First-principles data

formula  symmetry  case  method  average volume per atom [Å³ per atom]
Ti4MnCr  Cmme  2 + 2 superlattice  PBEsol  14.3
BiPt2CaSb  P2_1/m, #11  -  r²SCAN  23.8
Ni6PtPd  P-6m2, #187  (1,1) superlattice  r²SCAN  11.9
SnGeSi2C2  I-4m2, #119  (1,1) superlattice  PET-OMat-S (machine-learned potential)  16.2